Simulation summary

Sr2CrTaO6 [P4/mbm, tetragonal], ISPIN = 1 | LAK (remark: doubtful: it includes the strain energy of another functional's geometry) | energy relative to the FM-initialized state 2108 meV per Cr atom